Simulation summary

DFT-r2SCAN predicts that Sc6MnNi in Fm-3m has a ΔH_f of 0.05 eV/atom.
PET-MAD, harmonic, on a structure that the potential relaxed and DFT didn't gives NiZnAsBr in No. 166 a lowest Γ-point optical phonon frequency from a machine-learned potential (negative if imaginary) of 34 cm⁻¹, a MLIP highest zone-center phonon frequency without the non-analytical correction of 299 cm⁻¹, a minimum phonon frequency over cell-doubling q-points with a machine-learned interatomic potential (negative values denote imaginary frequencies) of 9 cm⁻¹, an imaginary soft-mode frequency from an ML potential (most negative value, 0 if none) of 0 cm⁻¹, an upper limit of the phonon spectrum predicted by an ML potential of 299 cm⁻¹ and an average vibrational frequency calculated with a machine-learned force field of 152 cm⁻¹.
r2SCAN+U+rVV10 predicts that BiCoGaO6 in P21 (remark: the magnetic order is undecided) has a magnetic moment of 0.06 μ_B/atom.
DFT-r2SCAN predicts that WCu3 in No. 225 has a ΔH_f of 0.46 eV/atom.
DFT-r2SCAN gives Zr2IrSn in No. 11 a cell volume per atom of 21.7 A^3/atom.
DFT-r2SCAN gives HoNiPb5 in No. 6 a cell volume per atom of 27.4 A^3/atom.
DFT-r2SCAN gives D019 Co3Pt in P63/mmc a cell volume per atom of 12.0 A^3/atom.
DFT-r2SCAN gives PtAlNbO6 in No. 4 a cell volume per atom of 10.5 A^3/atom.
r2SCAN+rVV10 gives PdScTe3 in No. 148 a magnetic moment of 0.00 μ_B/atom.
r2SCAN+rVV10 gives 2H-WTe2 (spin polarisation off) a cell volume per atom of 25.7 A^3/atom.
DFT-r2SCAN predicts that AlN in No. 62 (spin polarisation off) has a ΔH_f of -1.50 eV/atom. Experiment gives AlN (hexagonal, P63mc) a formation enthalpy of -1.648 eV/atom (298 K).
DFT-r2SCAN gives Zn3RuSe8 in No. 148 a cell volume per atom of 20.1 A^3/atom.
DFT-HSE06 gives Cs3MgInSn3 in No. 6 a calculated minimum direct energy gap of 1.19 eV and a bandgap calculated with spin–orbit coupling (SOC) of 1.14 eV.
DFT-r2SCAN gives La2ZnIn in No. 225 (remark: the magnetic order is undecided) a magnetic moment of 0.17 μ_B/atom.
DFT-HSE06 predicts that Be3Zn3P4 in No. 6 has a calculated band-gap energy of 1.05 eV.
G0W0 with spin-orbit coupling predicts that Li2HgSiTe4 in I-42m has a calculated band-gap energy of 1.72 eV.
DFT-r2SCAN predicts that HfMoCo5Zn2Sn in No. 12 has a cell volume per atom of 13.4 A^3/atom.
DFT-r2SCAN gives Cd2BeO3 in Pca21 a ΔH_f of -1.78 eV/atom.
DFT-r2SCAN predicts that Sr3CoNbN4 in Pnna has a calculated band-gap energy of 0.56 eV.
DFT-r2SCAN gives the (201) surface of post-aragonite CaCO3 in Pmmn (remark: perhaps lowered by a distortion) an E_surf of 0.31 J/m². In experiments on CaCO3 (R-3c), the surface energy is 0.23 J/m² (single crystal, solid-vapour).
DFT-r2SCAN predicts that TiTa2AgZnSn2Ge in No. 8 has a mass per unit volume of 9.68 g/cc, an energy above the convex hull of competing phases of 104 meV/atom, a cohesive energy of 4.58 eV/atom and a density of states at the Fermi energy of 0.38 per eV per atom.
r2SCAN+rVV10 predicts that a (1 0 0)-oriented ScMgPS surface in No. 62 has an E_surf of 1.06 J/m².
DFT-r2SCAN gives Ba3Sb2P4 in No. 2 a ΔH_f of -0.94 eV/atom.
DFT-r2SCAN predicts that K4AgTeS2 in No. 5 has a ΔH_f of -1.02 eV/atom.